We ran r²SCAN+rVV10 on the potassium nickel sulfide K2NiS2 [Immm, No. 71] (remark: without LO-TO splitting) and found that its highest zone-center phonon frequency is 358 cm⁻¹.
We ran r²SCAN, for the best-conducting or the mean polarisation on the Ba-Ir-In-Pb compound BaIrIn2Pb2 [Pmma, No. 51] and found that its energy of the lowest plasmon for the best-conducting or the mean polarisation is 11.72 eV.
When the Dy-Pt-Ga compound Dy3Pt4Ga4 [Immm, No. 71] is calculated with DFT-r2SCAN, the volume is 18.6 Å³ per atom.
When NaLuSiO4 [Pnma, No. 62] is calculated with DFT-r2SCAN, the mean linear thermal expansion at 300 K in the full quasi-harmonic approximation by r2SCAN is 8.2 10⁻⁶/K, the share of the positive part of the expansion at 300 K that modes with a negative Grüneisen parameter cancel, by r2SCAN is 1 % and the mismatch between 17 × 10⁻⁶/K and the mean linear thermal expansion at 300 K by r2SCAN is 9.0 10⁻⁶/K.